Computed values

- Si nitride Si-N scission by HF (Si(OH)3-NHSiH3 cluster, aqueous phase), 1 further explicit water, etchant at 1 mol/L, associative path: r2SCAN-D4/SMD//B3LYP-D4 (remark: this method missed its lab check; ωB97M-V's Si-N barriers are far below those from measured etch rates) Gibbs energy barrier at 25 °C (largest rise from the reactants or any minimum reached first) 55.7 kJ/mol, log10 of the Eyring rate per bond in s⁻¹ (25 °C, 1 mol/L of etchant) 3.0